| crystal | space group | system | method | remark | result |
|---|---|---|---|---|---|
| single N-for-O substitution in an amorphous oxide with cation composition In:Ga:Zn = 2:2:1 | - | in place of an O atom that had two Ga neighbors at 1.85 and 1.86 Å and one In neighbor at 2.25 Å | HSE06 | a learned potential made the glass; not checked against measurements, and a related check on crystals missed; a single hole may be bound too weakly; one site in one model | E_CBM - E(+/0) 0.59 eV; E(+/0) - E_VBM 1.86 eV |
| Pb on N's site in free-standing monolayer h-BN | - | - | r²SCAN+rVV10 + SOC | the conduction band edge is a weakly bound state; such values missed their lab check | E_CBM - E(2+/+) 6.94 eV; E_CBM - E(+/0) 4.05 eV; E_CBM - E(0/-) 1.67 eV |
| Al7 B1 N8 | #8 | interstitial Zn atom, ordered alloy | r²SCAN with HSE06 band edges | a lower state may be missing; the guest may have taken a host atom's site; the host's gap may be too narrow | E_CBM - E(+/0) 1.83 eV |
| H_i in a-In-Si-O (In:Si = 5:1) | - | 155-atom model no. 2 | HSE06 (relaxed in HSE06) | a learned potential made the glass; not checked against measurements; the RPA puts such levels lower in energy | charge transition level ε(+1/-1) below the CBM using the lowest-energy site of each charge state (-1 state restricted to the hydride) -0.93 eV; (+1/-1) charge transition level below the conduction band minimum, between the most stable site of each charge state -0.50 eV |
| ferroelectric lithium niobate | #161 | interstitial Ta atom | HSE06 | a lower state may be missing; spin-orbit coupling matters here, and is left out; less sure for a partly filled d or f shell; a charge may not be stable; the host's gap is unsure; the guest may have taken a host atom's site; this method missed its lab check | E_CBM - E(4+/3+) 0.79 eV |
| interstitial oxygen in amorphous indium gallium zinc oxide (In:Ga:Zn = 1:1:2) | - | site hosting a peroxide anion at net defect charge 0, cation–O distances 1.93 Å (Ga) and 2.04 Å (Zn) for one atom, 1.89 Å (Ga) and 1.97 Å (Zn) for the other | r2SCAN | a learned potential made the glass; not checked against measurements, and a related check on crystals missed; a single hole may be bound too weakly; one site in one model; includes a lasting rearrangement of the glass; the holes would rather be in the valence band | E_CBM - E(0/-) 1.48 eV; E(0/-) - E_VBM -0.15 eV |
| interstitial hydrogen in amorphous indium tungsten zinc oxide (In:W:Zn = 3:1:2) | - | 155-atom model no. 4 | DD-PBE0 | a learned potential made the glass; not checked against measurements | charge transition level ε(+1/-1) below the CBM using the lowest-energy site of each charge state (-1 state restricted to the hydride) -0.21 eV; (+1/-1) charge transition level below the conduction band minimum, between the most stable site of each charge state 0.10 eV |
| interstitial oxygen in amorphous indium gallium zinc oxide (In:Ga:Zn = 2:1:2) | - | site whose relaxed q = 0 state is a peroxy group, bonds in Å: first O to Ga 1.88 and In 2.24, second O to In 2.19 and 2.24 | DD-PBE0 | a learned potential made the glass; not checked against measurements, and a related check on crystals missed; one site in one model; includes a lasting rearrangement of the glass | E_CBM - E(0/2-) 1.17 eV; E(0/2-) - E_VBM 1.93 eV |
| V_O defect in amorphous In-Zn oxide, In/Zn = 1/3 | - | 153-atom model no. 1 | DD-PBE0 | a learned potential made the glass; not checked against measurements | (+2/0) charge transition level below the conduction band minimum, between the most stable site of each charge state -0.16 eV |
| O_i in a-Ga-Zn-O (Ga:Zn = 1:2) | - | site whose relaxed q = 0 state is a peroxy group, bonds in Å: first O to Ga 1.89 and Zn 1.98, second O to Zn 1.96 and 1.98 | HSE06 (relaxed in HSE06) | a learned potential made the glass; not checked against measurements, and a related check on crystals missed; the RPA puts such levels lower in energy; one site in one model; includes a lasting rearrangement of the glass | E_CBM - E(0/2-) 1.52 eV |
| interstitial oxygen in amorphous indium gallium zinc oxide (In:Ga:Zn = 4:1:1) | - | at a site where it rests at charge 0 as a peroxide ion, with O bonded to Ga at 2.00 Å, In at 2.26 Å, Zn at 2.30 Å, and O bonded to Zn at 1.99 Å, Ga at 2.03 Å, In at 2.28 Å | HSE06 (relaxed in HSE06) | a learned potential made the glass; not checked against measurements, and a related check on crystals missed; one site in one model; includes a lasting rearrangement of the glass | E_CBM - E(-/2-) 0.99 eV; E(-/2-) - E_VBM 1.44 eV |
| H_i in a-In-Hf-O (In:Hf = 5:1) | - | 155-atom model no. 2 | r2SCAN | a learned potential made the glass; not checked against measurements; the RPA puts such levels lower in energy; the trap may ionise in a larger cell | (+1/-1) charge transition level below the conduction band minimum, between the most stable site of each charge state -0.90 eV |